First-principles data

Compound & Symmetry & System & Functional & Remark & Result \\
\hline
ZrBrCl & R3m, #160 & ultrathin sheet, 3 layers & DFT (LDA) & doubtful: the gap is so narrow that the bands may be inverted & hole conductivity effective mass (directional harmonic mean) 0.437 mₑ \\
SnHf$_{2}$S$_{6}$ & P$\bar{3}$1m, #162 & ultrathin sheet, 1 layer & optB88-vdW & - & hole conductivity effective mass (directional harmonic mean) 0.309 mₑ \\
Cs$_{2}$AsF$_{5}$ & I4mm, #107 & - & DFT-PBEsol & doubtful & hole conductivity effective mass (directional harmonic mean) 7.623 mₑ \\
Zn$_{2}$MgSrF$_{8}$ & Cmmm, #65 & - & HISS & doubtful & hole conductivity effective mass (directional harmonic mean) 6.730 mₑ \\
magnesium diiodide & P3m1, #156 & ultrathin sheet, 2 layers & r2SCAN+D3(BJ)+SOC & - & hole conductivity effective mass (directional harmonic mean) 0.460 mₑ \\
Ca$_{6}$SO$_{2}$Cl$_{6}$ & P$\bar{3}$1m, #162 & - & GAM & - & hole conductivity effective mass (directional harmonic mean) 1.709 mₑ \\
magnesium telluride & Cmc2$_{1}$, #36 & - & DFT (LDA) & - & hole conductivity effective mass (directional harmonic mean) 0.430 mₑ; isotropic shear modulus μ (Hill approximation) 12.03 GPa; polycrystalline Young's modulus (Hill) 32.76 GPa; Poisson's ratio (Hill) 0.362; longitudinal sound speed in the polycrystalline material 3.810 km s⁻¹; v$_{t}$ (polycrystal) 1.772 km s⁻¹ \\
diindium pentatelluride & C2/m, #12 & - & mTASK & - & hole conductivity effective mass (directional harmonic mean) 0.375 mₑ \\
NaLiMnI4 & I-4 & - & TASK & - & hole conductivity effective mass (directional harmonic mean) 1.456 mₑ; maximum local spin moment 4.568 μB \\
PtPdF$_{8}$ & Imm2, #44 & - & DFT (r2SCAN) & doubtful & hole conductivity effective mass (directional harmonic mean) 3.331 mₑ \\
TlNa$_{2}$PO$_{4}$ & I$\bar{4}$2m, #121 & - & DFT (LDA) & doubtful & hole conductivity effective mass (directional harmonic mean) 0.880 mₑ \\
CsScS2 & R3m & - & DFT (r2SCAN) & doubtful & hole conductivity effective mass (directional harmonic mean) 0.608 mₑ \\
HgFr$_{4}$AsP & P2$_{1}$/m, #11 & - & DFT (r2SCAN) & doubtful & hole conductivity effective mass (directional harmonic mean) 0.996 mₑ \\
Sn$_{3}$S$_{4}$Se$_{2}$ & C2/m, #12 & - & DFT (LDA) & doubtful & hole conductivity effective mass (directional harmonic mean) 0.493 mₑ \\
Nb$_{2}$SrBa$_{3}$O$_{9}$ & P$\bar{3}$m1, #164 & - & DFT (r2SCAN) & doubtful & hole conductivity effective mass (directional harmonic mean) 1.844 mₑ \\
ZnLiRbTeS & C222$_{1}$, #20 & - & optB86b-vdW & - & hole conductivity effective mass (directional harmonic mean) 0.703 mₑ \\
Hg$_{3}$Zn$_{5}$Mg$_{2}$S$_{6}$Se$_{4}$ & C2, #5 & - & N12 & - & hole conductivity effective mass (directional harmonic mean) 0.338 mₑ \\
Cd$_{3}$MgSSe$_{3}$ & Cm, #8 & - & DFT (LDA) & - & hole conductivity effective mass (directional harmonic mean) 0.254 mₑ \\
KMgSbBr4Cl2 & C2 & - & OFR2 & doubtful & hole conductivity effective mass (directional harmonic mean) 2.659 mₑ \\
UCsO$_{3}$Br & P2$_{1}$/m, #11 & - & DFT (r2SCAN) & doubtful & hole conductivity effective mass (directional harmonic mean) 5.121 mₑ \\
HfSSe & C2/m & - & DFT (LDA) & - & hole conductivity effective mass (directional harmonic mean) 0.266 mₑ \\
CsVN2 & Fd-3m & - & optB86b-vdW & doubtful & hole conductivity effective mass (directional harmonic mean) 0.257 mₑ \\
CuC$_{4}$N$_{2}$H$_{4}$Cl$_{2}$ & C2/m, #12 & ultrathin sheet, 2 layers & r2SCAN+D3(BJ) & - & hole conductivity effective mass (directional harmonic mean) 1.471 mₑ; maximum local spin moment 0.610 μB \\
SnAg$_{2}$BeTe$_{4}$ & I$\bar{4}$, #82 & - & DFT-PBEsol & - & hole conductivity effective mass (directional harmonic mean) 0.246 mₑ \\